Simulation summary

r2SCAN meta-GGA gives the SnS-type GeS monolayer (at +1% biaxial strain, in a form that is relaxed from a start with the two planes slid opposite ways, and the metals close together between the chalcogens, on the polar form's lattice) (remark: not checked against measurements) a total energy with respect to the polar structure of 64.49 meV per 4-atom cell.
DFT (PBEsol) gives SnS-type SnSiSe2 monolayer, SiSe side up and SnSe side down (diagonally displaced polar state, full cell relaxation) (remark: not checked against measurements; the gap closes away from the polar form, so it's sensitive to the k-mesh) a total energy with respect to the polar structure of 22.43 meV per 4-atom cell.
DFT-LDA gives a 2D SnGeSeTe sheet with the SnS prototype structure, Ge and Se on the upper face and Sn and Te on the lower face (in a form that is relaxed from a start with the two planes slid opposite ways, and the metals close together between the chalcogens, on the polar form's lattice) (remark: not checked against measurements; the gap closes away from the polar form, so it's sensitive to the k-mesh) a total energy with respect to the polar structure of -54.69 meV per 4-atom cell.
DFT-LDA predicts that a 2D PbSnSeTe sheet with the SnS prototype structure, Sn and Se on the upper face and Pb and Te on the lower face (diagonally displaced polar state, full cell relaxation) (remark: not checked against measurements) has a total energy with respect to the polar structure of 6.24 meV per 4-atom cell.